Ba3MgTa2O9 in P-3m1 was studied in DD-r²SCANH with spin-orbit coupling, where its lowest direct band-to-band transition energy minus band gap in DD-r2SCANH equals 0.12 eV. NaZnAlN2 in P2/m was studied in DD-r²SCANH with spin-orbit coupling, where its lowest direct band-to-band transition energy minus band gap in DD-r2SCANH equals 0.05 eV. CoSbS (cobalt sulfoantimonide) in P213, no. 198 was studied in DD-r²SCANH with spin-orbit coupling, where its lowest direct band-to-band transition energy minus band gap in DD-r2SCANH equals 0.23 eV. Cs2H17 (cesium hydride) in P3, no. 143 was studied in DD-r²SCANH with spin-orbit coupling, where its lowest direct band-to-band transition energy minus band gap in DD-r2SCANH equals 0.12 eV. Na5 O8 S1 V1 in Pmn21, no. 31 was studied in DD-r²SCANH, where its lowest direct band-to-band transition energy minus band gap in DD-r2SCANH equals 0.03 eV. B3SeS4 in P21/m was studied in DD-r²SCANH with spin-orbit coupling, where its lowest direct band-to-band transition energy minus band gap in DD-r2SCANH equals 0.04 eV. BeSO4 (anhydrous beryllium sulfate) in I-4, no. 82 was studied in DD-r²SCANH, where its lowest direct band-to-band transition energy minus band gap in DD-r2SCANH equals 0.22 eV. Mg(SO3F)2·2H2O in P21/c, no. 14 was studied in DD-r²SCANH, where its lowest direct band-to-band transition energy minus band gap in DD-r2SCANH equals 0.05 eV.